Computed values

Gd3Rb2TlS6 (C2/m) by LDA+U (remark: doubtful: it includes the strain energy of another functional's geometry) => enthalpy of mixing ΔH_mix from the R3̄m end members GdTlS₂ and GdRbS₂ -3.510 meV per atom